- Ge₂Si in I4₁/amd, biaxially strained by +2% in the (110) plane: DFT (LDA) energy relative to the unstrained cell 7.581 meV/atom, mean in-plane stress, positive in tension 2.776 GPa
- LaAuS₃ in P2₁/m: DFT-PBEsol transverse speed of sound in a polycrystal 1.510 km/s, elastic Debye temperature 175.1 K
- L12 HfIr₃, at a pressure of 2 GPa: DFT (r2SCAN) lowest optical phonon at the zone centre (negative if imaginary) 134.0 cm⁻¹
- HgSnCl₆ in R3̄: B1WC volume 25 Å³ per atom
- Mg₄BiAsN₆ in Cm, fixed Mg₄BiSbN₆ cell: DFT-PBEsol lowest optical phonon at the zone centre (negative if imaginary) 128.1 cm⁻¹
- BeCd₃Te₄ in I4̄2m: DFT (r2SCAN) shear modulus (Hill average) 18.45 GPa, Young's modulus (Hill average) 48.66 GPa, elastic constant C11 61.03 GPa, elastic constant C12 36.78 GPa, elastic constant C13 36.80 GPa
- SrPt3Ag2 in P6/mmm: OFR2 volume 19 Å³ per atom
- KRbAuBr3F in Pm: DFT (LDA) density of states within about 0.2 eV of the Fermi level 0.418 states/eV per atom